First-principles data

Task: estimate the PBEsol result for tetragonal CuMoHf2 (space group No. 123).
Answer: (ρλ)_avg over directions 8.957 10⁻¹⁶ Ω m², ab-plane ρ × λ 8.438 10⁻¹⁶ Ω m², ρλ along the c-axis 10.21 10⁻¹⁶ Ω m², isotropic Poisson ratio (VRH) 0.329, isotropic aggregate VP 4.232 km/s and speed of sound (shear waves, polycrystal) 2.135 km/s

Task: estimate the SOGGA result for tetragonal AlZn2MgCa (space group No. 119) (+1.5% biaxial strain parallel to (001), zero out-of-plane strain) (remark: without LO-TO splitting).
Answer: top zone-centre optical mode 267 cm-1

Q: What does r2SCAN+SOC give for orthorhombic K4Br2IClF4 (space group No. 38)?
A: The V/N is 24.4 A^3/atom.

Task: estimate the SG4 result for hexagonal AlGaPt2Zr2 (space group No. 187).
Answer: N(E) within ~0.2 eV of EF 0.543 states/eV per atom

Task: estimate the r2SCAN+SOC result for tetragonal Co2LaGe2 (space group No. 139).
Answer: N(E) within ~0.2 eV of EF 0.693 states/eV per atom

Task: estimate the PBEsol result for rhombohedral AuCa2N (space group No. 166) (remark: without LO-TO splitting).
Answer: top zone-centre optical mode 408 cm-1

Task: estimate the optB88-vdW result for monoclinic HgCdSTe (space group No. 8) (applied [010]–[001] shear of +2.4%).
Answer: total energy per atom referenced to zero strain 0.756 meV per atom and τ 0.286 GPa

Task: estimate the MACE-MPA-0 (machine-learned potential) result for tetragonal OsMnSi4 (space group No. 123) (remark: without LO-TO splitting).
Answer: top zone-centre optical mode 462 cm-1